[PBEsol] Ba2ScSnO6 (Fm-3m): calculated band gap = 0.00 eV
[r2SCAN] TaNbW2C2 (P3m1): volume = 13.1 Å³ per atom
[HSE06] YSc3In4 (I4/mmm): volume = 23.4 Å³ per atom
[r2SCAN+SOC] ordered AlSb0.5As0.5 (P4/mmm), -1.2% [110] uniaxial strain: density of states within about 0.2 eV of the Fermi level = 0.483 states/eV per atom, energy relative to the unstrained cell = 1.239 meV/atom, uniaxial stress, positive in tension = -1.503 GPa
[PET-MAD-S 1.6 (machine-learned potential)] Rh2PdGa (I4/mmm): volume = 14.0 Å³ per atom
[LDA] Sb2Al3P5 (I-4m2), external pressure of 3 GPa: lowest optical phonon at the zone centre (negative if imaginary) = -42.26 cm⁻¹
[PBEsol] Ca6Se3TeS2 (C2/m): volume = 25.2 Å³ per atom
[PBEsol+D3(BJ)] Zn2SnO4 (I-42m): calculated band gap = 1.04 eV
[PBEsol] CoIrPt4 (C2/m): mean distance from Co to its 12 nearest neighbours = 2.717 Å
[optB88-vdW] Al4GeO8 (C2/m) (remark: doubtful: it includes the strain energy of another functional's geometry): formation energy = -3.02 eV per atom
[PBEsol] HfZrSnC (P-3m1): lowest optical phonon at the zone centre (negative if imaginary) = 61.78 cm⁻¹, resistivity from phonons at 300 K (along c) = 30.00 μΩ cm
[r2SCAN] Lu2ZrRh (P4/mmm), with the lattice vectors of Hf2ZrRh: lowest optical phonon at the zone centre (negative if imaginary) = 81.50 cm⁻¹
[MACE-MPA-0 (machine-learned potential)] ilmenite CdSnO3 (R-3): formation energy = -1.59 eV per atom
[SCAN0] Rb2TiCl4Br2 (I4/mmm), (001)-plane biaxial strain: +0.8%: calculated smallest direct gap = 4.078 eV
[LDA] MgPb2Se3 (P-3m1), +2.4% biaxial strain in the (0001) plane, other dimensions held: hole mass (harmonic mean over directions) = 0.164 m_e, energy relative to the unstrained cell = 11.67 meV/atom, mean in-plane stress, positive in tension = 2.967 GPa
[PBEsol] Au5Si (P-62m): density of states within about 0.2 eV of the Fermi level = 0.349 states/eV per atom, Drude plasma energy (mean over directions) = 6.380 eV, Drude plasma energy (in the basal plane) = 6.159 eV, Drude plasma energy (along c) = 6.801 eV, resistivity times mean free path, ρλ (mean over directions) = 11.10 10⁻¹⁶ Ω m², resistivity times mean free path, ρλ (in the basal plane) = 11.41 10⁻¹⁶ Ω m²